Computed values

Formula & Symmetry & Case & Method & Remark & Result \\
\hline
orthorhombic Ba$_{3}$Au$_{4}$Sn$_{4}$ & Immm, #71 & - & Eliashberg theory (on r2SCAN's linear response, with PBEsol's spin-orbit correction) & - & coherence length without defects in r2SCAN, with any correction for spin-orbit coupling 186 nm; product of λ and the phonons' mean square energy in r2SCAN, with any correction for spin-orbit coupling 46 meV²; logarithmic mean energy of the phonons that couple in r2SCAN, with any correction for spin-orbit coupling 6.3 meV \\
K2ZrGe2O7 & C2/c & - & r²SCAN & - & energy of formation -2.4 eV/atom \\
KInSe2 & I-42d & - & r²SCAN & - & energy of formation -1.1 eV/atom \\
monoclinic Sr$_{5}$Bi$_{2}$O$_{2}$ & C2/m, #12 & - & HSE & - & volume 30 Å³/atom \\
monoclinic Fe$_{8}$Ga$_{2}$Ge & C2/m, #12 & - & r²SCAN & - & energy of formation -0.1 eV/atom \\
(10$\bar{1}$3) hexagonal ScCrC$_{2}$ surface & P6$_{3}$/mmc, #194 & - & r²SCAN & - & surface energy 2.2 J/m2 \\
Ho6Cu16Al7 & Fm-3m & - & r²SCAN & - & shear modulus 60 GPa; Young's modulus 151 GPa \\
(101) orthorhombic Ba$_{2}$SrO$_{3}$ surface & Immm, #71 & - & r2SCAN+rVV10 & - & surface energy 0.8 J/m2 \\
monoclinic Y$_{2}$ZrO$_{5}$ & C2/m, #12 & - & HSE & - & calculated least direct gap 5.20 eV \\
orthorhombic CsBeSbSe$_{3}$ & Cmc2$_{1}$, #36 & - & r2SCAN+rVV10 & - & net moment 0.0 μB/atom \\
scheelite-type CaZnF$_{4}$ & - & - & PBE0 & - & calculated band gap 8.4 eV \\
cubic CaLu$_{2}$O$_{4}$ & Fd$\bar{3}$m, #227 & - & Boltzmann equation in r2SCAN & - & share of the lattice thermal conductivity that is tunnelling between modes at 600 K by the Boltzmann equation in r2SCAN 7.54 %; ratio of the best direction's lattice thermal conductivity to the worst's at 600 K by the Boltzmann equation in r2SCAN 1.00; lattice thermal conductivity in its worst direction at 600 K by the Boltzmann equation in r2SCAN 6.81 W/(m K); mean width of the phonons, as a share of their frequency, at 600 K by the Boltzmann equation in r2SCAN 3.83 %; mean lattice thermal conductivity in r2SCAN at 600 K 6.81 W/(m K) \\
rock-salt YAs & - & temperature: 300, grain: 20 & r²SCAN & without scattering by electrons; metallic, and in good metals electrons carry most of the heat; the lattice part leaves out scattering by electrons, so may be too high & lattice thermal conductivity in its best direction at 300 K by the Boltzmann equation in r2SCAN 38.26 W/(m K); mean lattice thermal conductivity with one isotope of each element at 300 K by the Boltzmann equation in r2SCAN 38.26 W/(m K); lattice thermal conductivity along a at 300 K by the Boltzmann equation in r2SCAN 38.26 W/(m K); lattice thermal conductivity along b at 300 K by the Boltzmann equation in r2SCAN 38.26 W/(m K); lattice thermal conductivity along c at 300 K by the Boltzmann equation in r2SCAN 38.26 W/(m K) \\
triclinic NiV$_{2}$O$_{4}$(SeO$_{3}$)$_{2}$ & P$\bar{1}$, #2 & - & r2SCAN+U & - & energy of formation -1.6 eV/atom \\
orthorhombic Hf$_{4}$C$_{3}$O & Cmmm, #65 & - & r²SCAN & - & bulk modulus 242 GPa \\
monoclinic SrAgO$_{2}$ & C2/m, #12 & - & HSE & - & volume 15 Å³/atom \\